Calculated properties

| Crystal | Case | Method | Shortest interfacial O–Rh bond, adsorbate O to surface Rh [Å] |
|---|---|---|---|
| O* on Rh(111) with 11.9 pre-adsorbed O* per nm² | in-plane cell area 1.01 nm² | rev-vdW-DF2 | 1.99 |